1. yttrium cobalt silicide (YCo₉Si₄) (I4/mcm): PBEsol+DMFT at 600 K with a fixed double counting magnetic ions' share of the states at the poorer edge of the gap by DMFT, taken as 0 if there is no gap or a wide band sets it 0.00 %
2. Ga₂GeS (I4̄2d): r²SCAN bulk modulus 65 GPa